Simulation summary

| compound | space group | case | functional | remark | result |
|---|---|---|---|---|---|
| amorphous multicomponent oxide with In, Ga and Zn cations in a mole ratio of 1:3:2 | - | O atom (bonded to 1 In, 1 Ga and 1 Zn; 2.52 Å from the defect) at an O vacancy with one H 2.5 Å away (charge -1; as H on metal; the missing O was bonded to 2 In, 1 Ga and 1 Zn; the metals nearest to the vacant site are In at 1.8 Å, In at 1.9 Å, Ga at 2.3 Å, Zn at 2.5 Å and Zn at 3.7 Å) | r2SCAN meta-GGA | not checked against measurements; a learned potential made the glass; metals trap two of the electrons, and in HSE06 such forms are almost never as stable as charge +1; without the cell's charged background, about 0.2 eV higher per unit of positive charge; with the core hole its sign may differ | O 1s binding energy shift without final-state effects, relative to the O average in the defect-free film -0.51 eV; initial-state O 1s core-level binding energy shift relative to the same atom in the defect-free structure -0.30 eV |
| 4H-silicon carbide | P6_3mc, No. 186 | P_{C}–As_{Si} pair, on the hexagonal site of C and the quasi-cubic site of Si, net spin 0 μB at charge +2 and 1 μB at charge +1, in a metastable form at charge +2 | r2SCAN meta-GGA | the same atoms are lower as another defect; one charge is never the lowest (negative U); the pair isn't bound at some charges; such barriers missed their lab check, and real ones can be far lower | ΔEb for hole capture, q = +1 (classical, from potential energy curves along the configuration coordinate) 0.76 eV |
| clean wurtzite ZnO(10-10) | - | ordered monolayer of the carboxylic acid C11H5F17O2 (R-COOH → RCOO* + H*, R = 1H,1H,2H,2H-perfluorodecyl, H* on a surface anion) | rev-vdW-DF2 | not checked against measurements; a small difference, which magnifies errors | differential reaction energy per molecule from 1.99 to 2.39 molecules/nm² (negative = favorable) -3.2 eV; differential reaction energy per molecule from 2.39 to 2.98 molecules/nm² (negative = favorable) -3.0 eV |
| reaction Ni(tmeda)Cl2* → Ni(tmeda)Cl* + Cl* on Ni/Si-terminated NiSi(111) precovered with 2.6 N(CH3)2 per nm² | - | 1.54 nm² cell, tmeda: tetramethylethylenediamine | rev-vdW-DF2 | this method missed its lab check on clean surfaces' barriers; the barrier may be too high, as the path starts above the reactants' lowest state; it binds differently on the clean surface | ΔETS relative to the clean surface (gas-phase reference for both) 1.82 eV |
| F⁻-induced Si–C bond scission in Si(OH)3–CH3 (low-k SiCOH cluster model) in aqueous solution | - | no further explicit waters, etchant at 1 mol/L, associative path | LC-ωPBE-D3(BJ)/SMD//B3LYP-D4 | this method missed its lab check; B3LYP-D4 and ωB97M-V disagree, so the saddle may be misplaced; with so few waters the barrier may be far off | maximum Gibbs energy rise from the reactants or any minimum to a later transition state at 25 °C 129.0 kJ/mol; log10(k_Eyring/s⁻¹) per bond at 25 °C with 1 mol/L etchant -9.8 |
| non-crystalline In-Ga oxide of metal composition In:Ga = 1:1 | - | O vacancy holding one H (charge 0; with one electron trapped on metals) | HSE06 on r2SCAN geometries | not checked against measurements; a learned potential made the glass; such forms are almost never the stable ones; some sites may ionize in a larger cell; some sites have a separate and much higher structure than the next lower charge's | average overall EPR linewidth (standard deviation) from In, Ga and H hyperfine interactions for 12 sites 400.5 mT; smallest overall electron spin resonance rms line width due to In, Ga and H hyperfine structure among 12 sites 96.8 mT; maximum standard deviation of the full EPR spectrum due to In, Ga and H hyperfine coupling among 12 sites 857.9 mT; 1σ dispersion across 12 sites of the root-mean-square width of the complete electron paramagnetic resonance spectrum from In, Ga and H hyperfine couplings 296.3 mT |
| O diffusion along the coincidence interface of Cu(001) with TiN(001) | - | matched at 13:9 surface cells, rotated by 33.7°, TiN strained by 1.5% and 1.5% | RPBE | the same calculation in r2SCAN missed its lab check; an idealized interface | Em of interstitial O along [110] 0.90 eV; Em of interstitial O along [-110] 0.90 eV |
| ruthenium (Ru) | P6_3/mmc, No. 194 | isolated 2.99 nm thick (0001) slab, 14 atomic layers, with 7.9 F atoms/nm² adsorbed in an ordered layer on the top face, 300 K, current along [11-20], by projection on atomic spheres | r2SCAN meta-GGA | - | ballistic conductance projected onto the F adsorbate, normalized to the total 0.4 %; ballistic conductance projected onto layer 1 from the top, normalized to the total 8.5 %; ballistic conductance projected onto layer 2 from the top, normalized to the total 5.4 %; ballistic conductance projected onto layer 3 from the top, normalized to the total 6.7 %; ballistic conductance projected onto layer 4 from the top, normalized to the total 7.0 %; ballistic conductance projected onto layer 5 from the top, normalized to the total 6.8 % |
| bare rutile GeO2(110) | - | reaction Ge* + 4 Hhfac(g) → Ge vacancy holding 4 H + Ge(hfac)4(g) at a top Ge atom (originally bonded to 5 O), 1.43 nm² cell | rev-vdW-DF2//r2SCAN+rVV10 | r2SCAN+rVV10 missed its lab check on which materials etch; sensitive to the slab's thickness | energy of the overall reaction per atom removed -0.66 eV |
| amorphous phase of Hf2Si2O5N2 | - | reaction Hf-N + H2 → Hf-H + H-N of one molecule with one Hf-N bond, at one 2.46 Å bond picked as typical, with the attacked Hf bonded to 5 O and 3 N, and the leaving N to 1 Si and 3 Hf at angles of 94°, 94° and 127° to the bond, with the molecule beside it, before it reacts | r2SCAN+rVV10 | a learned potential made the glass | leaving-group distance d(Hf–N_lg) at the attacked Hf 2.48 Å; separation between the Hf under attack and the incoming molecule's attacking H 2.98 Å; distance between the attacking H of the molecule and the transferred H 0.74 Å; distance between the leaving N and the transferred H 3.34 Å |
| an O vacancy near the interface of amorphous Al2O3 on β-Ga2O3(-201) | - | 3.1 Å into the amorphous Al2O3 from interface 1, total charge +2, reaction: H in the O vacancy + H on a nearby anion → the vacancy + H2 | r2SCAN meta-GGA | one path at one site in one model; only H's modes are counted, with one too many at the saddle; not checked against measurements | ΔE_ZPE‡ (forward, H) -0.086 eV; ΔE_ZPE‡ (forward, D) -0.061 eV; zero-point energy correction to the reverse barrier for hydrogen -0.023 eV; zero-point shift of the backward barrier, ²H -0.016 eV; reaction-energy shift from zero-point motion for ¹H -0.063 eV; ZPE(final state) − ZPE(initial state), D isotope -0.044 eV |
| amorphous Ga-Zn oxide (Ga:Zn = 5:1) | - | O atom (bonded to 2 Ga and 2 Zn at 1.84 to 2.10 Å), defect-free, quenched sample 3 | HSE06 on r2SCAN geometries | such values missed their lab check; a learned potential made the glass; the sign means little, as η is near 1 | electric quadrupole coupling constant C_Q of the O-17 nucleus -3.55 MHz |
| iridium monosilicide (IrSi) | Pnma, No. 62 | nickel diffusion via vacancies, on Ir's site, paired with a vacancy of Ir, axes b < a < c | optB86b-vdW on r2SCAN geometries | the same calculation in r2SCAN missed its lab check; an upper bound | Q at fixed vacancy concentration 2.70 eV |
| gas-phase dissociative electron attachment e⁻ + MoO2(NH2)(iPr-amd) → MoO2(iPr-amd) + NH2⁻ | - | iPr-amd: N,N'-diisopropylacetamidinato | ωB97M-V//ωB97X-D3(BJ) | not checked against measurements | thermochemical threshold Eth(0 K) 2.00 eV |
| W(110)/m-HfO2(010)/W(110) stack with 5.6 extra O atoms per nm² | - | W atom (bonded to 2 O at 1.96 to 2.19 Å and 8 W at 2.71 to 3.31 Å; bonded to the added O; in the electrode's outer plane) at interstitial O (1.3 Å outside the electrode's outer plane) in a stack | PBEsol ΔSCF on r2SCAN geometries | atoms' shifts narrowly missed their lab check; one small model of the interface | W 4f7/2 CEBE (zero at EF, scale calibrated to one measured line) 31.72 eV; W 4f core-electron binding energy (CEBE) minus its mean inside the electrode without the defect 0.58 eV; ΔE_init(W 4f) relative to the mean binding energy inside the electrode of the defect-free cell 0.71 eV; W 4f BE shift due to core-hole screening, relative to the mean line inside the electrode with the defect absent -0.13 eV |
| (001)-oriented polar orthorhombic Hf0.5Zr0.5O2 (space group Pca2_1) between short-circuited titanium-terminated TiN(111) electrodes | - | 8 cation planes thick, ordered alloy, rock-salt TiN strained to fit the film, abrupt single-domain model, polarization counted from cubic fluorite, with Sc in place of all the outermost cations and 1/2 O removed for each outermost cation at its top interface | LDA on r2SCAN+rVV10 geometries | not checked against measurements; a band edge may be pinned at the Fermi level; electrons in the film probably pin an interface's barrier | polarisation-induced change in mean electron barrier Δφn (both interfaces, up state minus down state) -0.51 eV |
| α-cristobalite SiO2(101) with a single-silanol density of 4.9 nm⁻² | - | band of the O-H stretch of hydrogen-bonded OH bonded to Si (one mode per cell) at the reacting site after the step O-H* + Hf(NEt2)4 → O-Hf(NEt2)3* + HNEt2, 1.6 nm² cell | rev-vdW-DF2 | not checked against measurements; the product may have lower forms | infrared intensity I⊥ (per cell, field perpendicular to the surface plane) 630 km/mol |
| non-crystalline In-Zn oxide of metal composition In:Zn = 1:3 | - | O atom (neighbours Zn at 1.86 Å (which has 3 O), Zn at 1.95 Å (4 O), Zn at 2.02 Å (4 O), Zn at 2.12 Å (5 O); 2.69 Å from the defect) at an O vacancy (charge +2; the missing O was bonded to 1 In and 3 Zn; nearest metals Zn at 2.2 Å, Zn at 2.4 Å, Zn at 2.4 Å, In at 2.6 Å and Zn at 3.1 Å), 1 eV broadening, energy scale calibrated to ZnO's measured peak | LAK with a full core hole on r2SCAN geometries | not checked against measurements; a learned potential made the glass | oxygen K-edge photoabsorption cross section at peak 1 of 5 0.95 Mb; peak absorption cross section at the oxygen K edge (2nd peak out of 5) 0.60 Mb; O K-edge absorption cross section at the 3rd of 5 peaks 0.52 Mb; photoabsorption cross-section σ at O K-edge peak 4 of 5 0.60 Mb; photoabsorption cross-section σ at O K-edge peak 5 of 5 0.60 Mb |
| substitutional Ge on the W site in amorphous W2N | - | mean over sites | RPBE on r2SCAN geometries | not checked against measurements; a learned potential made the glass; sites were chosen for an easy hop of the host's atom | vacancy binding energy, Eb, with a neighbouring W vacancy (positive if attractive) 0.09 eV |
| additional rhodium atom in the amorphous TiO2 matrix | - | charge +1, mean over cells' lowest sites | r2SCAN meta-GGA | this method missed its lab check; a learned potential made the glass | distance from Rh to its nearest neighbor 1.97 Å |
| aluminum nitride (AlN) | P6_3mc, No. 186 | decohesion at a (10-10) layer of tellurium atoms substituting for nitrogen, wurtzite structure, 1.62 Te per nm² or 1 per 4 primitive cells of the plane, neutral cell, cut between atomic planes 1.79 Å apart, with Al and N outermost on both sides | PBEsol on rescaled r2SCAN geometries | not checked against measurements | change in unrelaxed cleavage energy per Te atom with respect to the pristine crystal -4.68 eV; σ_max of the rigid traction–separation curve (estimated at the r²SCAN peak position) 35.8 GPa; relative change in maximum cleavage stress with respect to the pristine crystal, estimated at the separation where the r²SCAN traction peaks -15.1 % |
| the reaction Al(hfac)Cl2* → AlCl2* + hfac* on Al/Cu-terminated θ-CuAl2(101) | - | hfac: hexafluoroacetylacetonate | rev-vdW-DF2 | this method missed its lab check; DFT didn't follow the whole path | transition-state level on the energy profile, with the gas-phase reactant as zero -0.70 eV |
| CH3F on Si-terminated HfSi(210) (b < c < a setting) | - | - | detailed balance with unit sticking on rev-vdW-DF2 | this method missed its lab check on binding energies | log10 of the desorption rate constant in s⁻¹ at 200 °C 9.2; log10 of the desorption rate constant in s⁻¹ at 300 °C 10.1; log10 of the desorption rate constant in s⁻¹ at 400 °C 10.8 |
| single Ag adatom on 3% biaxially tensile-strained Cu(111) | - | - | DFT (PBEsol) | the same calculation in r2SCAN+rVV10 missed its lab check on metal adatoms | Ead, free-atom reference (negative for exothermic adsorption) -2.600 eV |
| ordered Hf0.5Zr0.5O2 | Pc, No. 7 | Y_{Hf}–W_{Hf} pair, polar orthorhombic phase, Hf and Zr in alternate (001) planes, charge -1, spin 1, about C1 symmetry, nucleus: Zr with 7 O at 2.04 to 2.31 Å, 3.43 Å from the atom with the most spin | r2SCAN on HSE06 geometries | - | ∫(ρ↑ − ρ↓) dV over the atom's Voronoi cell 0.009 electrons |
| monoclinic zirconium dioxide | - | point defect Ag_{Zr}, net spin 1 μB at charge +2 and 0 μB at charge +1, in a metastable form at charge +1 | HSE06 hybrid DFT | the same atoms are lower as another defect; from an extrapolated curve; such values missed their lab check | Franck–Condon relaxation energy in charge state +2 after a vertical transition from charge state +1 0.99 eV; Huang–Rhys factor in charge state +2, starting from the geometry of charge state +1 24 |
| amorphous multicomponent oxide with In, Ga and Zn cations in a mole ratio of 1:3:6 | - | Zn atom (bonded to 4 O; 3.70 Å from the defect) at interstitial H (charge +1; as a hydroxyl; nearest metals Ga at 2.5 Å, Zn at 2.6 Å, In at 3.0 Å, Zn at 3.0 Å and Zn at 3.1 Å) | r2SCAN meta-GGA | not checked against measurements; a learned potential made the glass; without the cell's charged background, about 0.2 eV higher per unit of positive charge; with the core hole its sign may differ | Zn 1s binding energy shift without final-state effects, relative to the Zn average in the defect-free film -0.17 eV; initial-state Zn 1s core-level binding energy shift relative to the same atom in the defect-free structure 0.06 eV |
| InP (space group F-43m) doped with 6.1×10²⁰ cm⁻³ Cl occupying 3.12% of the P sublattice | - | periodic array of neutral dopants, at the undoped r2SCAN+rVV10 lattice, site symmetry m, no spin-orbit coupling | TASK on r2SCAN geometries | not checked against measurements | computed undoped host band gap 1.814 eV |
| bare (0001) β-Si3N4 | - | Si atom (bonded to 2 H and 2 I) of intact adsorbed SiH2I2, coverage 0.67 per nm² | r2SCAN ΔSCF on r2SCAN+rVV10 geometries | its lab check passed, but had no case like this; the surface is metastable, as it has a lower form; at best metastable, as a reacted form is lower | EB(Si 2p3/2) (adsorbate-free surface E_vac = 0, calibrated to one experimental line) 107.84 eV; Si 2p3/2 chemical shift referenced to the substrate's own Si 2p3/2 line 1.03 eV; initial-state contribution to the substrate-referenced silicon 2p3/2 binding-energy shift 1.56 eV; Si 2p3/2 XPS shift due to final-state effects, measured from the substrate's own peak -0.53 eV |
| α-Al2O3 | R-3c | La on Al's site next to a vacancy of O, charge +1, spin 1/2, about C1 symmetry, nucleus: Al with 5 O at 1.74 to 1.98 Å, 3.86 Å from the atom with the most spin | DD-PBE0 on HSE06 geometries | the isotropic part lacks core polarization | isotropic ²⁷Al HFCC 22.8 MHz; ²⁷Al dipolar hyperfine coupling b (A∥ = a_iso + 2b) 3.87 MHz |
| 6-atom Re cluster on θ-TaN(0001) with a full layer of NH in the sites of the next N | - | unreacted with the surface | DFT (PBEsol) | the same calculation in r2SCAN+rVV10 missed its lab check; a lower flat form between the capping groups may have been missed; rests on an intact structure that is metastable against reacting with the surface; an idealized termination | ΔE(upright or heaped − flat-lying) -7.24 eV |
| hafnium nitride (HfN) | Fm-3m, No. 225 | point defect Be_{i} | RPBE on r2SCAN geometries | not checked against measurements; it pushes an atom of N off its site | heat of solution of Be from bulk beryllium 4.61 eV |